{"compound": "CaO2Zn", "space_group": "#59", "method": "mBJ", "remark": "doubtful", "hole mass (harmonic mean over directions) [m_e]": 1.006}
{"compound": "Mo2O2ICl7", "space_group": "P1", "system": "-0.75% biaxial strain in the (100) plane", "method": "r2SCAN+rVV10", "remark": "doubtful", "hole mass (harmonic mean over directions) [m_e]": 2.767}
{"compound": "AgCa2Cl6Li", "space_group": "#146", "system": "at a pressure of 2 GPa", "method": "DFT-LDA", "remark": "doubtful", "hole mass (harmonic mean over directions) [m_e]": 3.091}
{"compound": "La4Ti3O12", "space_group": "R-3", "system": "+1.6% biaxial strain in the (0001) plane, other dimensions held", "method": "r²SCAN", "hole mass (harmonic mean over directions) [m_e]": 1.314, "energy relative to the unstrained cell [meV/atom]": 7.554, "mean in-plane stress, positive in tension [GPa]": 6.387}